Relaxed structures from a DFT study of interstitial Ni at the threading screw (c-type) dislocation in AlN (P63mc)

They can include metastable forms and reference structures, such as a clean host or a free molecule. Learned potentials proposed many of the starting structures, and made any amorphous part.

The defect in the perfect supercell (Al336N336Ni), relaxed in r2SCAN:
673
Lattice="17.088 -18.8346 0 20.1949 18.8346 0 0 0 9.9566" pbc="T T T"
Al 4.664 -0.902 0.006
Al 3.072 1.786 0.019
Al 6.216 1.793 0
Ni 17.545 -17.796 0.891
N 18.64 -14.35 1.877
N 15.544 -14.349 1.86
N 21.758 -14.343 1.89
N 10.869 -11.659 1.877
N 13.972 -11.652 1.872
N 17.088 -11.652 1.871
N 20.203 -11.652 1.881
N 23.307 -11.656 1.887
N 9.318 -8.97 1.883
N 12.423 -8.964 1.88
N 15.533 -8.965 1.878
N 18.643 -8.965 1.88
N 21.752 -8.965 1.883
N 24.858 -8.968 1.885
N 7.768 -6.283 1.888
N 10.873 -6.277 1.885
N 13.98 -6.276 1.883
N 17.088 -6.276 1.882
N 20.196 -6.276 1.882
N 23.303 -6.277 1.883
N 26.409 -6.279 1.884
N 29.514 -6.282 1.884
N 6.22 -3.596 1.895
N 9.324 -3.59 1.89
N 12.429 -3.588 1.887
N 15.535 -3.587 1.884
N 18.642 -3.587 1.883
N 21.749 -3.587 1.883
N 24.855 -3.588 1.883
N 27.96 -3.59 1.883
N 31.066 -3.593 1.883
N 1.596 -0.931 1.942
N 4.681 -0.907 1.907
N 7.778 -0.9 1.896
N 10.879 -0.898 1.89
N 13.984 -0.897 1.887
N 17.089 -0.897 1.885
N 20.195 -0.898 1.884
N 23.3 -0.898 1.883
N 26.406 -0.899 1.882
N 29.511 -0.899 1.88
N 32.614 -0.904 1.878
N 35.717 -0.915 1.895
N 3.181 1.794 1.936
N 6.247 1.795 1.897
N 9.334 1.794 1.892
N 12.433 1.793 1.889
N 15.536 1.793 1.886
N 18.641 1.792 1.885
N 21.746 1.792 1.884
N 24.851 1.792 1.882
N 27.954 1.793 1.879
N 31.056 1.795 1.875
N 34.173 1.781 1.868
N 7.773 4.486 1.892
N 10.878 4.484 1.889
N 13.982 4.482 1.887
N 17.088 4.482 1.886
N 20.193 4.481 1.885
N 23.299 4.481 1.884
N 26.404 4.482 1.881
N 29.51 4.484 1.877
N 32.619 4.485 1.869
N 9.323 7.175 1.888
N 12.428 7.173 1.887
N 15.534 7.171 1.886
N 18.64 7.17 1.886
N 21.746 7.17 1.885
N 24.853 7.171 1.884
N 27.958 7.173 1.881
N 10.874 9.864 1.886
N 13.98 9.861 1.886
N 17.087 9.859 1.886
N 20.194 9.858 1.887
N 23.301 9.858 1.887
N 26.408 9.859 1.885
N 15.531 12.547 1.885
N 18.64 12.546 1.888
N 21.749 12.546 1.89
N 24.859 12.543 1.89
N 17.083 15.229 1.883
N 20.196 15.235 1.891
N 23.315 15.221 1.895
Al 13.983 -15.252 2.443
Al 15.53 -12.543 2.45
N 17.095 -17.054 2.531
Al 17.092 -15.207 2.512
Al 20.208 -15.242 2.477
Al 12.423 -12.555 2.462
Al 21.754 -12.551 2.475
Al 18.645 -12.544 2.457
Al 10.872 -9.865 2.469
Al 13.977 -9.859 2.466
Al 17.088 -9.859 2.467
Al 20.198 -9.859 2.47
Al 23.304 -9.863 2.474
Al 26.41 -9.866 2.475
Al 9.322 -7.178 2.475
Al 12.427 -7.172 2.472
Al 15.534 -7.172 2.47
Al 18.642 -7.171 2.471
Al 21.75 -7.172 2.473
Al 24.856 -7.175 2.474
Al 27.961 -7.177 2.474
Al 4.672 -4.503 2.484
Al 7.774 -4.491 2.481
Al 10.877 -4.485 2.477
Al 13.983 -4.483 2.474
Al 17.089 -4.483 2.473
Al 20.195 -4.483 2.473
Al 23.302 -4.484 2.473
Al 26.407 -4.486 2.473
Al 29.512 -4.488 2.473
Al 3.143 -1.832 2.497
Al 6.231 -1.805 2.49
Al 9.329 -1.797 2.482
Al 12.432 -1.795 2.478
Al 15.536 -1.794 2.475
Al 18.642 -1.794 2.474
Al 21.748 -1.794 2.473
Al 24.853 -1.795 2.472
Al 27.958 -1.796 2.471
Al 31.062 -1.799 2.47
Al 34.16 -1.815 2.465
Al 4.719 0.888 2.498
Al 7.789 0.894 2.486
Al 10.883 0.895 2.48
Al 13.985 0.896 2.477
Al 17.089 0.896 2.475
Al 20.194 0.895 2.474
Al 23.299 0.895 2.473
Al 26.403 0.895 2.471
Al 29.506 0.894 2.467
Al 32.606 0.891 2.456
Al 35.676 0.859 2.536
Al 6.222 3.589 2.483
Al 9.326 3.587 2.48
Al 12.43 3.586 2.478
Al 15.535 3.586 2.476
Al 18.641 3.585 2.475
Al 21.746 3.585 2.474
Al 24.852 3.585 2.472
Al 27.958 3.586 2.469
Al 31.064 3.588 2.463
Al 7.771 6.28 2.478
Al 10.876 6.277 2.477
Al 13.981 6.276 2.476
Al 17.087 6.275 2.476
Al 20.193 6.274 2.475
Al 23.3 6.274 2.474
Al 26.406 6.275 2.472
Al 29.512 6.277 2.468
Al 12.427 8.966 2.475
Al 15.533 8.964 2.476
Al 18.64 8.963 2.476
Al 21.747 8.963 2.476
Al 24.855 8.963 2.475
Al 27.962 8.965 2.473
Al 13.978 11.654 2.474
Al 17.085 11.652 2.475
Al 20.194 11.651 2.477
Al 23.303 11.651 2.478
Al 26.412 11.65 2.478
Al 15.529 14.339 2.473
Al 18.639 14.341 2.476
Al 21.751 14.339 2.481
Al 20.201 17.032 2.481
Al 1.725 0.856 2.658
N 13.968 -15.243 4.34
N 15.524 -12.528 4.346
N 20.208 -15.245 4.376
N 12.421 -12.551 4.362
N 21.753 -12.552 4.376
N 18.651 -12.53 4.354
N 10.872 -9.863 4.369
N 13.976 -9.852 4.364
N 17.088 -9.856 4.367
N 20.199 -9.854 4.369
N 23.304 -9.863 4.374
N 26.409 -9.867 4.375
N 9.322 -7.176 4.374
N 12.427 -7.17 4.371
N 15.534 -7.17 4.37
N 18.642 -7.17 4.37
N 21.75 -7.17 4.372
N 24.855 -7.175 4.373
N 27.96 -7.178 4.374
N 4.672 -4.5 4.383
N 7.773 -4.49 4.38
N 10.877 -4.484 4.376
N 13.982 -4.482 4.373
N 17.089 -4.482 4.372
N 20.195 -4.482 4.372
N 23.301 -4.483 4.372
N 26.406 -4.486 4.372
N 29.511 -4.489 4.372
N 3.134 -1.822 4.395
N 6.226 -1.802 4.389
N 9.328 -1.797 4.381
N 12.431 -1.794 4.377
N 15.536 -1.794 4.375
N 18.642 -1.794 4.373
N 21.747 -1.794 4.372
N 24.852 -1.795 4.372
N 27.956 -1.797 4.37
N 31.06 -1.801 4.371
N 34.155 -1.821 4.364
N 4.694 0.888 4.397
N 7.783 0.893 4.386
N 10.882 0.895 4.38
N 13.984 0.896 4.377
N 17.089 0.896 4.375
N 20.194 0.895 4.373
N 23.298 0.895 4.372
N 26.401 0.894 4.37
N 29.5 0.893 4.366
N 32.591 0.889 4.353
N 6.221 3.586 4.385
N 9.325 3.586 4.38
N 12.43 3.586 4.378
N 15.535 3.586 4.376
N 18.64 3.585 4.375
N 21.746 3.585 4.373
N 24.851 3.585 4.372
N 27.956 3.586 4.368
N 31.059 3.587 4.363
N 7.77 6.278 4.378
N 10.875 6.276 4.377
N 13.981 6.275 4.376
N 17.087 6.275 4.375
N 20.193 6.274 4.375
N 23.3 6.275 4.373
N 26.406 6.276 4.371
N 29.511 6.278 4.367
N 12.426 8.965 4.375
N 15.532 8.964 4.375
N 18.64 8.963 4.375
N 21.747 8.963 4.376
N 24.855 8.964 4.375
N 27.962 8.966 4.372
N 13.977 11.652 4.374
N 17.085 11.652 4.375
N 20.194 11.652 4.377
N 23.304 11.651 4.378
N 26.413 11.652 4.377
N 15.526 14.337 4.373
N 18.637 14.339 4.376
N 21.754 14.339 4.381
N 20.197 17.025 4.378
N 17.087 -15.164 4.451
N 35.647 0.847 4.468
N 1.639 0.853 4.532
Al 17.08 -17.045 4.576
Al 15.494 -14.312 4.936
Al 17.087 -11.651 4.948
Al 13.971 -11.643 4.949
Al 32.61 4.49 4.946
Al 18.676 -14.312 4.952
Al 21.76 -14.343 4.971
Al 10.868 -11.657 4.956
Al 23.307 -11.656 4.966
Al 20.202 -11.644 4.958
Al 9.318 -8.97 4.962
Al 12.422 -8.962 4.958
Al 15.532 -8.962 4.956
Al 18.643 -8.963 4.958
Al 21.753 -8.962 4.962
Al 24.857 -8.968 4.964
Al 7.769 -6.283 4.967
Al 10.874 -6.277 4.964
Al 13.981 -6.275 4.961
Al 17.088 -6.275 4.96
Al 20.196 -6.275 4.961
Al 23.303 -6.276 4.962
Al 26.408 -6.279 4.963
Al 29.514 -6.282 4.963
Al 6.221 -3.596 4.974
Al 9.325 -3.59 4.969
Al 12.43 -3.587 4.965
Al 15.536 -3.587 4.963
Al 18.642 -3.587 4.962
Al 21.748 -3.587 4.962
Al 24.854 -3.588 4.962
Al 27.959 -3.59 4.961
Al 31.064 -3.594 4.961
Al 1.571 -0.96 4.995
Al 35.711 -0.951 4.965
Al 4.675 -0.907 4.987
Al 7.777 -0.901 4.975
Al 10.88 -0.898 4.969
Al 13.984 -0.897 4.966
Al 17.089 -0.897 4.964
Al 20.194 -0.898 4.963
Al 23.3 -0.898 4.962
Al 26.405 -0.899 4.96
Al 29.509 -0.9 4.959
Al 32.614 -0.903 4.956
Al 3.17 1.81 5.012
Al 6.238 1.792 4.982
Al 9.332 1.793 4.972
Al 12.433 1.793 4.968
Al 15.536 1.793 4.965
Al 18.641 1.792 4.964
Al 21.746 1.792 4.963
Al 24.85 1.792 4.961
Al 27.952 1.792 4.958
Al 31.049 1.792 4.952
Al 34.12 1.805 4.95
Al 7.774 4.486 4.97
Al 10.878 4.484 4.968
Al 13.982 4.483 4.966
Al 17.088 4.482 4.965
Al 20.193 4.481 4.964
Al 23.299 4.481 4.962
Al 26.404 4.482 4.96
Al 29.508 4.485 4.956
Al 9.323 7.175 4.966
Al 12.428 7.173 4.966
Al 15.534 7.171 4.965
Al 18.64 7.171 4.965
Al 21.746 7.17 4.964
Al 24.853 7.171 4.963
Al 27.958 7.173 4.96
Al 10.874 9.864 4.964
Al 13.979 9.86 4.965
Al 17.086 9.859 4.965
Al 20.194 9.859 4.966
Al 23.301 9.858 4.966
Al 26.409 9.859 4.965
Al 15.53 12.546 4.964
Al 18.639 12.545 4.965
Al 21.749 12.545 4.968
Al 24.859 12.543 4.97
Al 17.077 15.229 4.964
Al 20.194 15.227 4.966
Al 23.314 15.223 4.978
N 15.471 -14.296 6.813
N 18.694 -14.303 6.83
N 13.964 -11.637 6.848
N 35.721 -0.956 6.844
N 34.109 1.821 6.827
N 32.601 4.496 6.847
N 21.758 -14.346 6.872
N 10.864 -11.653 6.855
N 17.086 -11.653 6.853
N 23.307 -11.656 6.865
N 20.206 -11.642 6.859
N 9.316 -8.968 6.861
N 12.419 -8.96 6.857
N 15.532 -8.962 6.856
N 18.643 -8.963 6.858
N 21.754 -8.962 6.861
N 24.858 -8.968 6.863
N 7.767 -6.281 6.867
N 10.871 -6.275 6.863
N 13.98 -6.275 6.861
N 17.088 -6.275 6.86
N 20.196 -6.276 6.861
N 23.304 -6.276 6.862
N 26.409 -6.279 6.862
N 29.514 -6.282 6.863
N 6.216 -3.592 6.874
N 9.322 -3.588 6.869
N 12.428 -3.587 6.865
N 15.535 -3.586 6.863
N 18.642 -3.587 6.862
N 21.749 -3.587 6.862
N 24.855 -3.588 6.861
N 27.96 -3.59 6.861
N 31.066 -3.592 6.861
N 1.557 -0.952 6.872
N 4.663 -0.9 6.888
N 7.771 -0.899 6.875
N 10.877 -0.898 6.869
N 13.983 -0.897 6.865
N 17.088 -0.897 6.863
N 20.194 -0.897 6.862
N 23.3 -0.898 6.861
N 26.405 -0.899 6.86
N 29.51 -0.899 6.859
N 32.62 -0.899 6.86
N 3.144 1.807 6.889
N 6.225 1.792 6.882
N 9.327 1.793 6.872
N 12.431 1.793 6.867
N 15.536 1.792 6.865
N 18.641 1.792 6.863
N 21.746 1.792 6.862
N 24.85 1.792 6.86
N 27.951 1.793 6.858
N 31.045 1.795 6.853
N 7.772 4.485 6.87
N 10.877 4.483 6.868
N 13.982 4.482 6.866
N 17.087 4.482 6.864
N 20.193 4.481 6.863
N 23.298 4.482 6.862
N 26.402 4.483 6.86
N 29.504 4.486 6.855
N 9.323 7.175 6.866
N 12.428 7.172 6.865
N 15.534 7.171 6.865
N 18.64 7.17 6.864
N 21.746 7.17 6.864
N 24.852 7.171 6.862
N 27.956 7.174 6.859
N 10.874 9.864 6.864
N 13.98 9.861 6.864
N 17.086 9.858 6.864
N 20.194 9.858 6.865
N 23.301 9.858 6.865
N 26.407 9.861 6.864
N 15.531 12.547 6.864
N 18.639 12.543 6.865
N 21.749 12.543 6.868
N 24.857 12.546 6.869
N 17.081 15.23 6.865
N 20.194 15.222 6.865
N 23.308 15.228 6.877
N 17.064 -17.01 7.053
Al 17.079 -15.106 7.267
Al 35.629 0.848 7.296
Al 1.597 0.855 7.345
Al 13.957 -15.232 7.436
Al 12.417 -12.547 7.439
Al 15.514 -12.523 7.443
Al 10.87 -9.862 7.448
Al 13.973 -9.85 7.445
Al 17.087 -9.856 7.444
Al 15.534 -7.17 7.449
Al 18.642 -7.17 7.449
Al 27.958 -1.797 7.449
Al 31.064 -1.798 7.448
Al 26.401 0.895 7.449
Al 29.5 0.894 7.447
Al 27.954 3.586 7.447
Al 31.055 3.59 7.441
Al 26.405 6.276 7.45
Al 29.509 6.279 7.446
Al 20.204 -15.237 7.471
Al 18.654 -12.527 7.453
Al 21.753 -12.55 7.454
Al 20.2 -9.853 7.45
Al 23.304 -9.863 7.453
Al 26.409 -9.866 7.454
Al 9.32 -7.175 7.453
Al 12.425 -7.169 7.45
Al 21.751 -7.17 7.451
Al 24.856 -7.174 7.452
Al 27.961 -7.177 7.452
Al 4.667 -4.498 7.463
Al 7.771 -4.488 7.459
Al 10.875 -4.484 7.455
Al 13.982 -4.482 7.452
Al 17.089 -4.482 7.451
Al 20.195 -4.483 7.451
Al 23.302 -4.483 7.451
Al 26.407 -4.486 7.451
Al 29.513 -4.488 7.451
Al 3.118 -1.818 7.476
Al 6.22 -1.799 7.468
Al 9.325 -1.796 7.46
Al 12.43 -1.794 7.456
Al 15.536 -1.794 7.453
Al 18.642 -1.794 7.452
Al 21.747 -1.794 7.451
Al 24.853 -1.795 7.451
Al 34.164 -1.815 7.463
Al 4.678 0.894 7.489
Al 7.777 0.894 7.466
Al 10.879 0.896 7.459
Al 13.983 0.896 7.455
Al 17.088 0.896 7.454
Al 20.194 0.895 7.452
Al 23.298 0.895 7.451
Al 32.59 0.897 7.45
Al 6.22 3.589 7.464
Al 9.325 3.587 7.46
Al 12.429 3.586 7.457
Al 15.535 3.586 7.455
Al 18.64 3.585 7.453
Al 21.746 3.585 7.452
Al 24.851 3.585 7.45
Al 7.77 6.279 7.457
Al 10.875 6.277 7.456
Al 13.981 6.275 7.455
Al 17.087 6.275 7.454
Al 20.193 6.274 7.453
Al 23.299 6.274 7.452
Al 12.427 8.966 7.454
Al 15.533 8.964 7.454
Al 18.64 8.963 7.454
Al 21.747 8.963 7.454
Al 24.854 8.963 7.454
Al 27.96 8.966 7.451
Al 13.978 11.654 7.453
Al 17.085 11.651 7.454
Al 20.193 11.65 7.456
Al 23.303 11.65 7.457
Al 26.411 11.652 7.456
Al 15.528 14.34 7.454
Al 18.637 14.335 7.455
Al 21.749 14.335 7.461
Al 20.189 17.01 7.462
Al 16.987 -16.906 9.043
N 17.063 -15.079 9.18
N 35.623 0.879 9.204
N 13.973 -15.238 9.337
N 12.419 -12.55 9.34
N 15.516 -12.521 9.341
N 10.871 -9.863 9.347
N 17.088 -9.854 9.343
N 20.199 -9.856 9.349
N 13.974 -9.85 9.344
N 12.426 -7.169 9.35
N 15.534 -7.169 9.348
N 18.642 -7.17 9.349
N 27.958 -1.797 9.349
N 31.065 -1.798 9.347
N 1.567 0.857 9.262
N 26.402 0.894 9.349
N 29.502 0.894 9.346
N 32.596 0.897 9.348
N 24.851 3.585 9.35
N 27.956 3.586 9.347
N 31.06 3.589 9.341
N 26.405 6.276 9.35
N 29.51 6.279 9.346
N 20.182 -15.251 9.37
N 21.75 -12.556 9.353
N 18.649 -12.536 9.351
N 23.303 -9.865 9.352
N 26.409 -9.867 9.354
N 9.321 -7.176 9.353
N 21.75 -7.171 9.351
N 24.855 -7.175 9.352
N 27.961 -7.177 9.352
N 4.668 -4.496 9.361
N 7.771 -4.488 9.358
N 10.876 -4.483 9.355
N 13.982 -4.482 9.352
N 17.089 -4.482 9.351
N 20.195 -4.482 9.35
N 23.302 -4.484 9.351
N 26.407 -4.486 9.351
N 29.513 -4.488 9.351
N 3.115 -1.812 9.375
N 6.218 -1.798 9.366
N 9.324 -1.795 9.36
N 12.43 -1.794 9.355
N 15.536 -1.793 9.353
N 18.641 -1.793 9.351
N 21.747 -1.794 9.351
N 24.853 -1.795 9.35
N 34.181 -1.796 9.36
N 4.654 0.896 9.385
N 7.771 0.894 9.364
N 10.877 0.895 9.358
N 13.983 0.896 9.355
N 17.088 0.896 9.353
N 20.193 0.895 9.352
N 23.298 0.895 9.35
N 6.212 3.587 9.363
N 9.322 3.586 9.359
N 12.428 3.586 9.356
N 15.534 3.586 9.354
N 18.64 3.585 9.353
N 21.746 3.585 9.352
N 7.768 6.277 9.356
N 10.874 6.276 9.355
N 13.98 6.275 9.354
N 17.087 6.275 9.354
N 20.193 6.274 9.353
N 23.3 6.275 9.352
N 12.426 8.966 9.354
N 15.532 8.964 9.354
N 18.64 8.963 9.354
N 21.747 8.963 9.354
N 24.855 8.964 9.353
N 27.961 8.966 9.351
N 13.978 11.655 9.353
N 17.085 11.651 9.354
N 20.194 11.651 9.355
N 23.303 11.652 9.357
N 26.412 11.653 9.355
N 15.531 14.345 9.352
N 18.637 14.336 9.354
N 21.75 14.338 9.361
N 20.191 17.009 9.354
Al 21.745 -14.35 9.948
Al 15.524 -14.32 9.909
Al 18.621 -14.344 9.924
Al 10.867 -11.657 9.934
Al 23.304 -11.659 9.943
Al 13.966 -11.641 9.931
Al 17.086 -11.647 9.928
Al 20.201 -11.65 9.939
Al 9.318 -8.969 9.94
Al 12.421 -8.961 9.937
Al 15.532 -8.962 9.934
Al 18.643 -8.963 9.936
Al 21.752 -8.964 9.94
Al 24.857 -8.969 9.942
Al 7.768 -6.282 9.945
Al 10.873 -6.276 9.942
Al 13.98 -6.275 9.939
Al 17.088 -6.275 9.939
Al 20.196 -6.275 9.939
Al 23.303 -6.276 9.941
Al 26.409 -6.279 9.941
Al 29.514 -6.281 9.941
Al 9.323 -3.589 9.947
Al 12.429 -3.587 9.943
Al 15.535 -3.586 9.941
Al 18.642 -3.587 9.94
Al 21.749 -3.587 9.94
Al 24.855 -3.588 9.94
Al 27.961 -3.59 9.939
Al 31.067 -3.591 9.939
Al 10.878 -0.898 9.947
Al 13.983 -0.897 9.944
Al 17.089 -0.897 9.942
Al 20.194 -0.898 9.941
Al 23.3 -0.898 9.94
Al 26.406 -0.899 9.939
Al 29.512 -0.899 9.936
Al 32.621 -0.9 9.934
Al 35.752 -0.862 9.934
Al 9.325 1.793 9.949
Al 12.431 1.793 9.946
Al 15.536 1.792 9.943
Al 18.641 1.792 9.942
Al 21.746 1.792 9.941
Al 24.85 1.792 9.939
Al 27.953 1.792 9.937
Al 31.052 1.795 9.933
Al 34.161 1.793 9.916
Al 7.768 4.484 9.949
Al 10.875 4.483 9.946
Al 13.982 4.482 9.944
Al 17.087 4.482 9.943
Al 20.193 4.481 9.942
Al 23.299 4.481 9.941
Al 26.404 4.482 9.938
Al 29.508 4.485 9.934
Al 32.612 4.49 9.927
Al 9.322 7.174 9.944
Al 12.428 7.173 9.944
Al 15.534 7.171 9.943
Al 18.64 7.17 9.943
Al 21.746 7.17 9.943
Al 24.853 7.171 9.941
Al 27.958 7.173 9.938
Al 10.874 9.864 9.943
Al 13.98 9.862 9.943
Al 17.086 9.859 9.943
Al 20.193 9.858 9.944
Al 23.301 9.858 9.944
Al 26.408 9.86 9.943
Al 18.638 12.545 9.944
Al 21.748 12.545 9.947
Al 24.858 12.546 9.947
Al 15.532 12.551 9.942
Al 17.088 15.243 9.941
Al 20.189 15.227 9.948
Al 6.218 -3.593 9.952
Al 1.548 -0.932 9.95
Al 7.772 -0.899 9.953
Al 23.307 15.227 9.954
